Calculated properties

DFT-r2SCAN gives PtSnSe [Pca21] a G of 62 GPa and a Young's modulus E of 157 GPa.
DFT-r2SCAN gives orthorhombic Mg₃Te₂I₂ [Pmn2₁] a high-frequency dielectric constant of 4.37.
Boltzmann equation in PET-OMat, on a structure that the potential relaxed and DFT didn't predicts that hexagonal EuTa₂WS₆ [P6₃22] (temperature: 300) has a coherence (tunnelling) conductivity normalised to total κL at 300 K (BTE, MLIP force constants) of 1.32 %, a fractional four-phonon scattering rate Γ4/Γ_tot of heat-carrying phonons at 300 K from the Boltzmann transport equation (BTE) using an ML interatomic potential of 9.1 %, a phonon MFP at 50% of cumulative κL at 300 K from the Boltzmann transport equation with an MLIP of 43.2 nm, a κ_lat (a axis, 300 K, MLIP-BTE) of 8.73 W/m-K, a MLIP-based phonon thermal conductivity in the b direction at 300 K from Boltzmann transport theory of 8.73 W/m-K and a c-axis lattice thermal conductivity at 300 K from the Boltzmann transport equation with a machine-learned potential of 2.19 W/m-K.
DFT-r2SCAN gives B2 MgPd a magnetization M of 0.00 μ_B/atom.
r2SCAN+rVV10 predicts that monoclinic KTl₃Te₂SeS [P2₁] has a mass density of 6.96 g/cc and an energy above the convex hull of competing phases of 40 meV/atom.
DFT-PBEsol gives Hf3Si2N3 [I4/mmm] a magnetization M of 0.00 μ_B/atom.
strained cells' stresses (r2SCAN+rVV10) predicts that α-SnS [Pnma] (temperature: 600, bands: hse06, carriers: holes, doping: 19) has a longitudinal elastic constant supplied to AMSET of 62 GPa.
DFT-r2SCAN predicts that triclinic SmWO₃N [P1̄] has a heat of formation of -2.54 eV per atom.
DFT-r2SCAN predicts that hexagonal Mn₃Co₃Ge₂As [P6̄2m] has a bulk elastic modulus of 150 GPa.
r2SCAN+D4 predicts that trigonal Sc₃N₂ [P3̄m1] has a bulk elastic modulus of 133 GPa.
Boltzmann equation in r2SCAN gives monoclinic CaHfSi₂O₇ [C2] a fraction of the phonon thermal conductivity carried by interband tunneling at 300 K (r2SCAN BTE) of 12.46 %, an anisotropy factor κ_lat(max)/κ_lat(min) at T = 300 K from the BTE with the r2SCAN meta-GGA of 1.68, a smallest principal value of the lattice thermal conductivity tensor at 300 K from the Boltzmann transport equation with r²SCAN of 2.34 W/m-K, a mean relative phonon linewidth at 300 K (BTE, r2SCAN) of 3.71 % and a Tr(κL)/3 (r2SCAN, T = 300 K) of 3 W/m-K.
DFT-r2SCAN gives the (100) surface plane of cubic CaGa₂O₄ [Fd3̄m] a surface energy of 0.72 J/m2.